Simulation summary

PBE0-D3(BJ) run on the gas-phase reaction CdMe2 + NH3 → CdMe(NH2) + CH4 (remark: not checked against measurements; a structure keeps a stray imaginary mode; the barrier from the reactants' complex may be much higher) finished: single-step enthalpy of the transition state relative to separated reactants at 298 K = 112.5 kJ/mol, activation entropy at 298 K and 1 bar for a single step, relative to separated reactants = -118 J/(mol K)
DFT-r2SCAN run on amorphous InGaZnO4 (cooled at 270 K/ps), Ga atom (neighbours O at 1.84, 1.86, 1.86 and 1.88 Å; nearest metal In at 3.01 Å), defect-free, quenched sample 1 (remark: not checked against measurements; a learned potential made the glass) finished: Ga 1s binding energy shift in the initial-state approximation, relative to the Ga mean in the pristine film = -0.03 eV
RPBE//r2SCAN+rVV10 run on otherwise hydrogen-covered silicon (001)-(2×1) surface with SB steps in the rebonded configuration, reaction H2O(g) → OH* + H* (dissociative adsorption) at the two atoms of the upper terrace's last dimer (bare Si and bare Si), cell cross-section 4.73 nm² parallel to the surface (remark: r2SCAN+rVV10 missed its lab check on barriers) finished: Ea (relative to the adsorbed state) = 0.21 eV, saddle-point energy relative to the separated reactants = -0.11 eV, reverse barrier = 2.11 eV
PBEsol + Landauer transport run on Al substituting for Ni at the asymmetric 52.2° grain boundary (3 -4 0)/(2 -11 10) (Σ75) in CsCl-type NiAl, lowest arrangement found, 1.63 antisite atoms per nm² (remark: the same calculation in r2SCAN missed its lab check on pure metals' clean boundaries; includes any change in the boundary's own structure; a lower structure may exist; may not be converged) finished: additional specific resistance due to the solute = -0.003 fΩ m²
PBE0-D3(BJ)/SMD//B3LYP-D4 run on the aqueous cleavage of the Si-O bond of Si(OH)-O at a corner of the cube Si8O12, whose other corners bear H (a cluster model of SiO2) by OH⁻, 3 further explicit waters, etchant at 1 mol/L, associative path (remark: this method missed its lab check) finished: free energy of the pre-reaction complex with respect to the isolated reactants at 25 °C = -20.1 kJ/mol, first transition-state free energy with respect to infinitely separated reactants (silicon–oxygen bond formation and hydrogen transfer, 25 °C) = 52.9 kJ/mol, ΔG of the adduct intermediate with respect to the separate reactants at 25 °C = 13.8 kJ/mol, ΔG(isolated reactants → transition state 2) for cleavage of the Si–O bond at 25 °C = 36.6 kJ/mol, ΔG(separated reactants → product complex) at 25 °C = -26.2 kJ/mol
transition-state theory on r2SCAN+rVV10 (no better than guessing on published processes) run on a-WO3 (4.1 OH/nm², model of W native oxide) vs. a-SiO2 (4.1 OH/nm²), initial uptake of bis(cyclopentadienyl)dihydridomolybdenum with no inhibitor, precursor pressure at the surface 10 Pa (remark: this method missed its lab check on sticking probabilities; first steps on ideal surfaces, not a film's selectivity; one patch of a glass that a learned potential made; the slab has a lower form; this approach missed its lab check on selectivity; uptake on SiO2 may be too high) finished: log10 of the uptake rate on oxidised W over that on SiO2 at 350 °C = 2.0
ωB97M-V//PBE0-D3(BJ) run on gas-phase reaction NiCl2(PMe3)2 → NiCl2(PMe3) + PMe3 (remark: this method missed its lab check; unsure, as CCSD(T) disagrees; a ground state's spin is unsure) finished: BDE_298 = 127.9 kJ/mol, Gibbs free energy of reaction at 298 K and 1 bar = 64 kJ/mol, Gibbs free energy of reaction at 500 K and 1 bar = 21 kJ/mol, Gibbs free energy of reaction at 700 K and 1 bar = -21 kJ/mol
DFT-r2SCAN run on Mo (Im-3m), self-supporting film (orientation (100), thickness 1.1 nm), 7 layers of atoms, upper face decorated with ordered nitrogen adatoms (10.1 nm⁻²), J ∥ [001], T = 300 K (remark: not checked against measurements; magnetic here, unlike the bulk, perhaps spuriously; another spin state competes; for the clean film: functionals differ widely on its moments) finished: G_bal/G_bal,clean along the same crystal direction = 0.931
r2SCAN+rVV10 run on 2D monolayer MoS2 with substituted S sites at an areal density of 0.7 nm⁻² (2 O per site), simulation cell with a 1.40 nm² cross-section parallel to the surface finished: valence band edge of the slab, referenced to the vacuum level = -6.44 eV, LUMO energy of the slab with respect to the vacuum level = -4.79 eV
DFT-HSE06 run on V_O defect in the interface region of a-SiO2 on a-InGaZnO4, 2.2 Å deep in a-InGaZnO4, measured from interface 2 (remark: one site in one model; a metastable level; the glass itself may hold the carrier; this method missed its lab check) finished: +1/0 CTL referenced to the VBM of amorphous InGaZnO4 = 2.10 eV
rev-vdW-DF2 run on F_Al in CuAl2(001) (θ phase, Al termination, depth 2.3 Å), fluorine relaxes away from the ideal site finished: signed vertical distance of F above the clean slab's top atoms = -1.76 angstrom, deviation of the fluorine atom from the regular lattice position = 1.25 angstrom, F–Al NN distance = 1.82 angstrom, atoms-in-molecules (AIM) charge of fluorine = -1.00 e, maximum displacement of the host atoms = 0.51 angstrom
r2SCAN + T-matrix and Boltzmann transport run on cubic BP, S replacing P, net charge +1 per defect, number density 1 x 10^20/cm^3, scattering by free charge carriers excluded (remark: this method missed its lab check on dopants that give free carriers) finished: mean defect scattering rate of 1.5 THz phonons = 0.0021 ns⁻¹, mean defect scattering rate of 2 THz phonons = 0.0066 ns⁻¹, mean defect scattering rate of 3 THz phonons = 0.034 ns⁻¹, mean defect scattering rate of 4 THz phonons = 0.11 ns⁻¹, mean defect scattering rate of 6 THz phonons = 0.65 ns⁻¹, mean defect scattering rate of 8 THz phonons = 3.3 ns⁻¹
rev-vdW-DF2//r2SCAN+rVV10 run on bare alpha-Al2O3(0001), reaction AlCl3(CO)* + 3 H* (on O) → Al vacancy holding 3 H + AlCl3(CO)(g) at a top Al atom (originally bonded to 3 O), simulation cell with a 1.37 nm² cross-section parallel to the surface (remark: not checked against measurements; a state may be metastable) finished: energy change on desorption of the etch product = 2.70 eV
r2SCAN+rVV10 run on anti-aligned ZrSe2 bilayer with a lateral offset midway between those of AbC AcB and AbC BaC stacking, 1 GPa out-of-plane compression, bottom-to-top site notation, anions capitalized (remark: not checked against measurements) finished: energy (enthalpy) with respect to AbC AcB stacking = 19.34 meV per unit cell, interlayer separation measured between the facing planes of atoms = 3.100 angstrom
RPBE//r2SCAN+rVV10 run on initially bare Al(111), after adsorbing 3.6 O per nm², 0.83 nm² cell (remark: r2SCAN+rVV10 missed its lab check on level shifts) finished: φ = 3.95 eV, Δφ vs. the unmodified surface = -0.07 eV
rev-vdW-DF2 run on reaction Ru(EtCp)(dmpd)* + O* → Ru(dmpd)* + cyclo[C(CH2CH3)(O)CHCHCHCH]* on Ru(10-15), dmpd: 2,4-dimethylpentadienyl (remark: this method puts whole depositions too far uphill) finished: energy change of the surface reaction, each species adsorbed on its own = -0.43 eV